Simulation summary

[BLYP+D3] POCl [P4/nmm] (remark: doubtful): hole mass (harmonic mean over directions) = 0.901 m_e
[HSEsol+SOC] monoclinic ordered In0.5Ga0.5Sb0.25As0.75 [Cm, #8]: hole mass (harmonic mean over directions) = 0.063 m_e
[r2SCAN+D3(BJ)-ATM] orthorhombic AgYSSe [Cmm2, #35]: hole mass (harmonic mean over directions) = 0.589 m_e
[r2SCAN+rVV10] hexagonal Fr3TeS [P-6, #174]: hole mass (harmonic mean over directions) = 1.204 m_e
[PBEsol] monoclinic ordered MgSnP1.5Sb0.5 [C2, #5]: hole mass (harmonic mean over directions) = 0.191 m_e, shear modulus (Hill average) = 22.65 GPa, Young's modulus (Hill average) = 59.47 GPa, highest zone-centre vibration of the computed cell = 349.6 cm⁻¹, Poisson's ratio (Hill average) = 0.313, longitudinal speed of sound in a polycrystal = 4.635 km/s
[WC] SrGeF6 [Fm-3m] (remark: doubtful): hole mass (harmonic mean over directions) = 6.590 m_e
[r2SCAN] tetragonal LiAg2SbTe4 [I-42m, #121] (remark: doubtful: the gap is so narrow that the bands may be inverted): hole mass (harmonic mean over directions) = 0.174 m_e
[r2SCAN+D3(BJ)] monoclinic Ac2NSeI [C2/m, #12]: hole mass (harmonic mean over directions) = 1.665 m_e